formula, theory, remark, base-10 logarithm of the hole concentration per cm³, solute supersaturation Δμ [eV]
"MoS₂ grown in a hydrogen ambient (10^−4 bar, 800 °C, anion share 1) with Ta at a doping level of 10^20.7 cm⁻³ and given a post-growth anneal at 675 °C", VASP (PBEsol with hybrid band edges), "hydrogen from H2 or its compound with the anion, whichever gives it the lower chemical potential", 20.70, 0.484